Computed values

CaMg2In2N4 (Cm, #8) was studied in PBEsol, where its formation energy equals -0.44 eV/atom. ordered CsNa1.5Li0.5As0.5P0.5 (Pm, #6) was studied in PBEsol, where its formation energy equals -0.36 eV/atom. SrMgIn2Zn2 (P-3m1) was studied in PET-OMAD-S (machine-learned potential), where its formation energy equals -0.25 eV/atom. Mg4SnSe5 (Immm, #71) was studied in PBEsol, where its formation energy equals -1.06 eV/atom.